First-principles data

* SnTa2O6 [C2/c]: the study of doping limits (r²SCAN, against HSE06's band edges) p-type doping limit above the valence-band top 0.73 eV, n-type doping limit below the conduction-band bottom 0.85 eV
* rock-salt BaS [Fm-3m]: the study of doping limits (r²SCAN, against HSE06's band edges) p-type doping limit above the valence-band top -0.09 eV, n-type doping limit below the conduction-band bottom -1.57 eV
* CaCuOCl [Cmcm]: the study of doping limits (r²SCAN, against HSE06's band edges) p-type doping limit above the valence-band top -0.20 eV, n-type doping limit below the conduction-band bottom 2.25 eV
* GeO2 [Pnma]: the study of doping limits (r²SCAN, against HSE06's band edges) p-type doping limit above the valence-band top 1.14 eV, n-type doping limit below the conduction-band bottom -0.73 eV
* orthorhombic BaAgScTe3 [Cmcm]: the study of doping limits (r²SCAN+rVV10, against HSE06's band edges) p-type doping limit above the valence-band top -0.53 eV, n-type doping limit below the conduction-band bottom 0.52 eV
* Zn2GaSe3I [P1]: the study of doping limits (r²SCAN+rVV10, against HSE06's band edges) p-type doping limit above the valence-band top 0.72 eV, n-type doping limit below the conduction-band bottom 0.88 eV, lower doping limit 0.72 eV
* antiperovskite Mg3AsN: the study of doping limits (r²SCAN, against HSE06's band edges) p-type doping limit above the valence-band top -0.18 eV, n-type doping limit below the conduction-band bottom 0.26 eV
* LiCuSe [P4/nmm]: the study of doping limits (r²SCAN, against HSE06's band edges) p-type doping limit above the valence-band top -0.74 eV, n-type doping limit below the conduction-band bottom 1.40 eV
* Na5InO4 [Pmmn]: the study of doping limits (r²SCAN, against HSE06's band edges) p-type doping limit above the valence-band top 1.74 eV, n-type doping limit below the conduction-band bottom -0.92 eV
* trigonal Ca3Mg5Cu2P6 [P3m1]: the study of doping limits (r²SCAN+rVV10, against HSE06's band edges) p-type doping limit above the valence-band top -0.73 eV, n-type doping limit below the conduction-band bottom 0.88 eV
* orthorhombic Cu3I2Br [Imm2]: the study of doping limits (r²SCAN, against HSE06's band edges) p-type doping limit above the valence-band top -0.49 eV, n-type doping limit below the conduction-band bottom 2.06 eV, lower doping limit -0.49 eV
* rhombohedral Sr3Sn4Te7 [R3]: the study of doping limits (r²SCAN+rVV10, against HSE06's band edges) p-type doping limit above the valence-band top -0.13 eV, n-type doping limit below the conduction-band bottom 0.80 eV
* CuAlI4 [I-4]: the study of doping limits (r²SCAN, against HSE06's band edges) p-type doping limit above the valence-band top -0.06 eV, n-type doping limit below the conduction-band bottom 2.32 eV
* rhombohedral RbLaS2 [R-3m]: the study of doping limits (r²SCAN+rVV10, against HSE06's band edges) p-type doping limit above the valence-band top 0.71 eV, n-type doping limit below the conduction-band bottom -0.28 eV